First-principles data

PET-OMat-S (machine-learned potential) predicts that a neutral vacancy on the Zr sublattice in CrGeZr (No. 157) (27-atom cell, from the pure elements) has an E_form of 3.67 eV. hybrid DFT (HSE06) gives a neutral Au vacancy (site 7 of 7) in SrPtAu11 (P-1) (26-atom cell, from the pure elements) (remark: doubtful: it includes the strain energy of another functional's geometry) an E_form of 0.41 eV. DFT (LDA) gives a neutral Ag vacancy in Sc2Zr2Ag (I4/mmm) (25-atom cell, from the pure elements) (remark: doubtful: it includes the strain energy of another functional's geometry) an E_form of 1.71 eV. r²SCAN+rVV10 gives a neutral vacancy on the F sublattice (site 1 of 6) in BaF12Rh2 (No. 2) (30-atom cell, from the pure elements) (remark: doubtful: it includes the strain energy of another functional's geometry) an E_form of 2.53 eV. PET-MAD-S 1.6 (machine-learned potential) gives a neutral Se-on-Te antisite (site 3 of 3) in Pt4S2Se3Te3 (Pm) (24-atom cell, from the pure elements) (remark: doubtful: it relaxed to a cell whose proportions differ from the given one's by over 8%) an E_form of -0.04 eV. DFT (r2SCAN) gives the neutral C interstitial in AgCu6In (No. 187) (24-atom cell, from the pure elements) an E_form of 3.09 eV. DFT (r2SCAN) predicts that a neutral H vacancy in Rb2MgFeH6 (P-3m1) (60-atom cell, from the pure elements) has an E_form of 1.61 eV. DFT (r2SCAN) gives a neutral vacancy on the Cd sublattice (next to 4 Te) in Cd3S2Te2Zn (No. 25) (32-atom cell, from the pure elements) an E_form of 2.44 eV.